Simulation summary

At the DFT-r2SCAN level, the (100) HfAgZn surface (P4/nmm, no. 129) (7.8 Å slab) shows a work function of 3.83 eV.

According to DFT-r2SCAN, the (110) Nb2Au3 surface (I4/mmm, no. 139) (8.1 Å slab) has a work function of 4.44 eV.

According to r²SCAN+SOC, the (010) PtSn4-type IrSn4 surface (23.0 Å slab) has a work function of 4.44 eV.

According to DFT-HSE06, the (100) surface of Ni2AuZn (Pmmn) (10.6 Å film) has a work function of 4.85 eV.

At the DFT-HSE06 level, the (110) Heusler TiCu2Al surface (6.3 Å slab) shows a work function of 4.58 eV.

At the r²SCAN+SOC level, the (11-20) Ti2TaMo3 surface (P3m1, no. 156) (4.5 Å slab) shows a work function of 4.57 eV.

At the DFT (LDA) level, the (101) ScV2Ga4 surface (I4/mmm, no. 139) (8.0 Å slab) shows a work function of 4.89 eV.

At the DFT-r2SCAN level, a nanosheet of NbTe2 (P6_3/mmc, no. 194) (thickness of 3 layers) shows a work function of 4.73 eV.

According to HISS, the (101) Sr3Mg2 surface (P4/mmm, no. 123) (12.3 Å slab) has a work function of 2.83 eV.

At the BEEF-vdW level, a (10-10)-oriented film of Sc3Pt2Ga3 (film thickness ~12 Å, plane indexed on the ordered lattice, Ni replacing the outermost Pt atoms) shows a work function of 3.73 eV.

According to DFT-HSE06, the (100) surface of La5CoAu2 (Pbam) (4.5 Å film) has a work function of 2.64 eV.

According to r²SCAN+D3(BJ), the (100) IrGa2O6 surface (Pnnm, no. 58) (9.0 Å slab) has a work function of 7.06 eV.

According to DFT-HSE06, the (100) Pd8Cu2In surface (C2/m, no. 12) (6.6 Å slab) has a work function of 4.75 eV.

According to DFT-PBEsol, the (100) surface of ErMn2Ge2 (I4/mmm) (5.8 Å film) has a work function of 3.89 eV.

According to DFT (LDA), the (0001) Au2Sb surface (P6_3/mmc, no. 194) (17.1 Å slab) has a work function of 4.41 eV.

At the DFT-HSE06 level, the (110) Sc5S2 surface (C2/c, no. 15) (11.0 Å slab) shows a work function of 3.22 eV.

At the DFT-r2SCAN level, the (110) surface of FeCo5 (P4/mmm) (3.5 Å film) shows a work function of 4.48 eV.

At the DFT-r2SCAN level, the (110) Zr2Co3Si4 surface (Cmce, no. 64) (4.8 Å slab) shows a work function of 4.50 eV.

At the WC level, the (010) surface of Sc3P2 (Pnma) (5.6 Å film) shows a work function of 3.07 eV.

According to DFT-r2SCAN, the (110) VCrMnGe surface (F-43m, no. 216) (8.1 Å slab) (remark: doubtful) has a work function of 4.63 eV.

According to DFT-r2SCAN, a (001) film of WAl (about 11 Å thick, with Si for the outermost Al) has a work function of 3.73 eV.

According to DFT-r2SCAN, a (010)-oriented film of Ag3O4 (approximately 9 Å thick, with N on the outermost O sites) has a work function of 5.57 eV.

At the HISS level, the (100) Fe3Al4 surface (I4/mmm, no. 139) (4.5 Å slab) (remark: doubtful: the cells may be in different spin or electronic states, so their differences needn't come from the stated change) shows a work function of 3.97 eV.

At the DFT-r2SCAN level, a (10-10) film of Mg2Co3Ga (about 8 Å thick (on the ordered crystal's own axes), with Cu for the outermost Co) (remark: doubtful) shows a work function of 3.97 eV.

According to r²SCAN+SOC, the (10-10) HfRh3Ge2 surface (P6_3/mmc, no. 194) (11.0 Å slab) has a work function of 4.65 eV.

At the DFT-PBEsol level, the (110) Sc3Au2Cu surface (P4/mmm, no. 123) (7.0 Å slab) shows a work function of 3.63 eV.

According to DFT (LDA), the (101) surface of CaMg5Y4 (P4/mmm) (11.1 Å film) has a work function of 2.47 eV.

According to r²SCAN+SOC, the (100) IrRh2Zn surface (I-4m2, no. 119) (5.7 Å slab) has a work function of 5.02 eV.

At the DFT-PBEsol level, the (001) Ba2IrO3 surface (Immm, no. 71) (13.3 Å slab) shows a work function of 1.62 eV.

According to DFT-HSE06, the (010) Y4CuIn surface (P2_1/m, no. 11) (10.4 Å slab) has a work function of 2.59 eV.

At the DFT-PBEsol level, the (110) YScIrNi surface (F-43m, no. 216) (6.9 Å slab) shows a work function of 3.63 eV.

According to DFT (LDA), the (110) Si2C surface (I4_1/amd, no. 141) (4.6 Å slab) has a work function of 5.26 eV.